DFT results

WC run on B2 NiMn (space group Pm-3m) finished: calculated band gap = 0.00 eV [observed: NiMn (L1_0, P4/mmm): band gap 0 eV (a metal, no gap)]
optB88-vdW run on TiSnS₄ (space group P3̄m1, #164) finished: calculated band gap = 0.34 eV
HSE run on 2H-WSe₂ (space group P6₃/mmc, #194) finished: calculated band gap = 1.48 eV [observed: band gap 1.2 eV (indirect)]
LAK run on Ti₄AlSi₃ (space group Pm, #6), -0.8% biaxial strain in the (010) plane finished: calculated band gap = 0.00 eV